Calculated properties

At the RPBE ΔSCF on r2SCAN+rVV10 geometries level, a surface W atom (bonded to 2 O and 10 W, and to Cl of the adsorbate; 1.1 Å below the adsorbate-free surface's top heavy atom) beside the adsorbed product of the step MoO2Cl2 → MoO2Cl* + Cl* on W(110)-(2×1) with 0.5 ML of O in threefold hollow sites (areal coverage of 0.88 per square nanometer) (remark: its lab check passed, but had no case like this; the product may have lower forms) shows a W 4f7/2 core-level binding energy relative to E$_F$ (calibrated against one experimental peak) of 31.83 eV and a XPS chemical shift of W 4f7/2 from the substrate component of 0.44 eV.